Simulation summary

DFT (r2SCAN) run on amorphous SiO2/HfO2 with an oxide layer of 75% Ba and 25% Pb (remark: a learned potential made the glass) finished: threshold shift = -1.37 V, added thickness = 3.13 Å, energy per cation from its crystalline oxide = -1.18 eV
r2SCAN+rVV10 with HSE06 band edges run on cubic SiC2N4 (100)/hexagonal CuI (10-10) interface finished: valence offset (film less substrate) = -1.87 eV, conduction offset (film less substrate) = 1.10 eV
r2SCAN+rVV10 with HSE06 band edges run on cubic C (111)/tetragonal CuInS2 (101) interface finished: valence offset (film less substrate) = -0.776 eV, conduction offset (film less substrate) = 3.34 eV
r2SCAN+rVV10 run on cubic HfW2 (111)/hexagonal Re (0001) junction finished: work of separation = 5.98 J/m², shortest distance across = 2.58 Å, contact potential = -0.132 eV
r2SCAN+rVV10 with HSE06 band edges run on tetragonal Pb2ZrTiO6 (110) [perovskite (100)]/cubic Ge (110) interface, coincidence cell 3 finished: valence offset (film less substrate) = -3.16 eV
r2SCAN+rVV10 run on bilayer AuBr finished: work of separation = 0.254 J/m², shear stiffness = 17.7 GPa/nm, gap between the layers' outermost nuclei = 2.35 Å
r2SCAN+rVV10 run on Fm-3m Co(111) on Pnnm OsSb2(010) (remark: this method failed a lab check: work of separation) finished: work of separation = 2.41 J/m²
HSE06 + SOC run on Zn0.5625Cd0.4375Se/Zn0.75Cd0.25Se on Zn0.75Cd0.25Se(001) finished: electron barrier from the first layer into the second = 0.150 eV, hole barrier from the first layer into the second = 0.0520 eV, theoretical first layer's gap = 1.79 eV, theoretical second layer's gap = 1.99 eV